DFT results

With DFT (r2SCAN), we obtain for ZrW2O8 [C2/m] a highest zone-centre phonon wavenumber with the longitudinal-optical (LO) correction of 1024 cm⁻¹.